Computed values

* Ga₂Fe₃Mn₃ (space group C2/m, No. 12), (010) biaxial strain, ε∥ = +2.4%, ε⊥ = 0: PET-OMat-S (machine-learned potential) elastic strain energy 11.46 meV per atom, mean in-plane stress (negative in compression) 5.867 GPa
* Pt₃CoGeSi₃ (space group Pm, No. 6), (010) biaxial strain, ε∥ = +2%, ε⊥ = 0: SevenNet-0 (machine-learned potential) elastic strain energy 13.12 meV per atom, mean in-plane stress (negative in compression) 6.825 GPa
* ordered Ga₀.₅Al₀.₅N (space group R3m, No. 160), +1.5% axial strain in the [112̄0] direction: DFT (PBEsol) elastic strain energy 2.178 meV per atom, uniaxial tensile stress (negative in compression) 4.293 GPa
* ordered Ge₀.₂₅Si₀.₇₅ (space group P4̄m2, No. 115), (100) biaxial strain, ε∥ = +3.6%, ε⊥ = 0: DFT (PBEsol) elastic strain energy 33.44 meV per atom, mean in-plane stress (negative in compression) 6.710 GPa
* AlScLa₂O₆ (space group R3̄, No. 148), +0.5% axial strain in the [11̄00] direction: DFT (PBEsol) elastic strain energy 0.178 meV per atom, uniaxial tensile stress (negative in compression) 1.167 GPa
* WNbO₄ (space group Cmmm, No. 65), -2.4% biaxial strain parallel to (100): PET-MAD-S 1.6 (machine-learned potential) elastic strain energy 26.57 meV per atom, mean in-plane stress (negative in compression) -16.98 GPa
* ordered Cd₀.₅Hg₀.₅S (space group R3m, No. 160), -2.4% biaxial strain parallel to (0001): r2SCAN meta-GGA elastic strain energy 9.092 meV per atom, mean in-plane stress (negative in compression) -2.272 GPa
* ZnCdMgO₃ (space group P3m1, No. 156), +1.5% axial strain in the [0001] direction: PET-OMAD-S (machine-learned potential) elastic strain energy 1.549 meV per atom, uniaxial tensile stress (negative in compression) 2.543 GPa
* Ir₂TiZn (space group Fm3̄m, No. 225), -0.8% biaxial strain parallel to (111): PET-OMAD-S (machine-learned potential) elastic strain energy 2.658 meV per atom, mean in-plane stress (negative in compression) -3.902 GPa
* HgCs₂GeCl₆ (space group Amm2, No. 38), uniaxial ε_[001] = +1.5%, ε⊥ = 0: PET-OMAD-S (machine-learned potential) elastic strain energy 0.636 meV per atom, uniaxial tensile stress (negative in compression) 0.439 GPa
* ZrCu₂P₂ (space group P3̄m1, No. 164), -1.2% axial strain in the [0001] direction: PET-OMAD-S (machine-learned potential) elastic strain energy 1.238 meV per atom, uniaxial tensile stress (negative in compression) -2.220 GPa
* In₂Sc₃YN₆ (space group Cm, No. 8), -2.25% axial strain in the [100] direction: MACE-MPA-0 (machine-learned potential) elastic strain energy 4.494 meV per atom, uniaxial tensile stress (negative in compression) -5.342 GPa